Simulation summary

compound  case  functional  remark  result
(101) face of α-cristobalite (SiO<sub>2</sub>) bearing 4.9 single silanols (≡Si–OH) per square nanometre  reaction O-SiH2(NEt2)* + H → O-SiH2(NEtCHMe)* + H2 (hydrogen abstraction by a radical; following O-H* + SiH2(NEt2)2 → O-SiH2(NEt2)* + HNEt2; the grafted Si is bonded to one O of the surface), 1.63 nm² surface cell  RPBE//r2SCAN+rVV10  not checked against measurements  activation barrier (from the adsorbed state) -0.01 eV; transition-state energy (relative to the separated reactants) 0.08 eV; reverse barrier (from the adsorbed products) 0.66 eV; overall barrier (largest rise from any state to a later one, desorption included) 0.10 eV
Si(100)-(2×1), with one H on each dimer atom  reaction Ru(PhEt)(Et-chd) → Ru(PhEt)* + Et-chd (Ru(PhEt)(Et-chd) = (1-ethyl-1,4-cyclohexadiene)(ethylbenzene)ruthenium), 1.18 nm² cell  r2SCAN+rVV10  this method missed its lab check on barriers; a lower path may exist; from a constrained structure, not a true saddle  activation barrier (from the adsorbed state) 0.45 eV; transition-state energy (relative to the separated reactants) -0.19 eV
H/Si(001)-(2×1), H-covered everywhere but the reaction site  reaction F* + H* → HF(g) (recombinative desorption) at the two atoms of one dimer (Ge-F and Ge-H), surface cell area 2.36 nm²  r2SCAN+rVV10  this method missed its lab check on barriers  activation barrier 1.83 eV; reverse barrier (from the adsorbed products) 0.27 eV; overall barrier (largest rise from any state to a later one, desorption included) 1.89 eV